Simulation summary

According to r²SCANh, potassium palladium copper chloride (K2PdCu2Cl8) in C2/m, #12 has a net spin moment of 0.15 μB/atom. At the LDA level, C12H12Br2Cl2CuN2 in P-1, #2 shows a net spin moment of 0.00 μB/atom. According to OFR2, Li7Mn5O12 in P2/m (-2% biaxial strain in the (100) plane) has a net spin moment of 0.50 μB/atom. According to PBEsol+SOC, intermetallic MnAl3 in P42/mnm, #136 ((001) in-plane biaxial strain of +1.6%) has a net spin moment of 0.25 μB/atom. At the r²SCAN+SOC level, lanthanum iron zinc carbide (LaFe2Zn2C) in P4/mmm, #123 shows a net spin moment of 0.68 μB/atom. According to PBEsol, intermetallic PdCoFe4 in P4/mmm, #123 has a net spin moment of 2.11 μB/atom. According to PBEsol, InGaTi5Sb7 in R3m has a net spin moment of 0.11 μB/atom. According to r²SCAN+rVV10, intermetallic Fe3Pd4 in R3, #146 has a net spin moment of 1.54 μB/atom. According to rSCAN, bismuth ruthenium aluminum oxide (Bi2RuAlO6) in R-3, #148 has a net spin moment of 0.10 μB/atom. According to MS-B86bl, neodymium iridium phosphide (NdIrP) in I41md, #109 has a net spin moment of 1.04 μB/atom. According to HSEsol, intermetallic Fe5Al3 in Im-3m, #229 ((001) in-plane biaxial strain of +2%, no out-of-plane cell relaxation) has a net spin moment of 1.62 μB/atom. According to r2SCAN, intermetallic CoNi3Pt4 in I4/mmm, #139 has a net spin moment of 0.78 μB/atom. According to vdW-DF2, vanadium telluride (V3Te4) in C2/m, #12 has a net spin moment of 0.32 μB/atom. At the PBEsol level, Pd9NiIn2 in P4/mmm shows a net spin moment of 0.04 μB/atom. At the MS-PBEl level, neptunium iridium silicide (NpIr2Si2) in P4/nmm, #129 (remark: not the ground state) shows a net spin moment of 0.73 μB/atom. At the vdW-DF-C09 level, TiCo4Ir in F-43m shows a net spin moment of 0.96 μB/atom. According to WC, titanium aluminum nitride (TiAl3N4) in Pm-3m, #221 (at the lattice parameters of Al3InN4) has a net spin moment of 0.01 μB/atom. According to WC, intermetallic AlMn in P4/mmm, #123 (remark: not the ground state) has a net spin moment of 0.00 μB/atom. At the r²SCAN+rVV10 level, intermetallic Cr3Sn in Pm-3n, #223 (at the lattice parameters of Mo3Sn) shows a net spin moment of 2.47 μB/atom. According to PBEsol+SOC, intermetallic FeCo2Pt in P4/mmm, #123 has a net spin moment of 1.57 μB/atom. At the vdW-DF2 level, Mn4GeC2As in P-6m2, #187 shows a net spin moment of 0.92 μB/atom. At the r²SCAN+D3(BJ) level, hafnium vanadium sulfide (Hf2VS6) in R-3, #148 shows a net spin moment of 0.11 μB/atom. According to HSEsol, calcium manganese oxide (CaMnO2) in Pmmn, #59 (at p = 2 GPa) has a net spin moment of 1.25 μB/atom. At the PBEsol level, intermetallic VCd12 in Im-3, #204 shows a net spin moment of 0.20 μB/atom.